First-principles data

- V8CN in P4/mmm: r2SCAN meta-GGA mean density of states in a window of roughly ±0.2 eV centred on EF 1.198 states/eV per atom